DFT results

Formula & System & Functional & Remark & Classical capture barrier from the configuration-coordinate curves (hole capture at charge +1) [eV] & Marcus capture barrier (hole capture at charge +1) [eV] \\
\hline
monoclinic HfO₂ & Cr_Hf defect, N↑ − N↓ equivalent to 2 μB at q = +2 and 1 μB at q = +1 & r2SCAN & the same atoms are lower as another defect; the spin is unsure; one charge would lose its carrier to a band; the host also self-traps holes; from an extrapolated curve; such barriers missed their lab check, and real ones can be far lower & 0.33 & 0.34 \\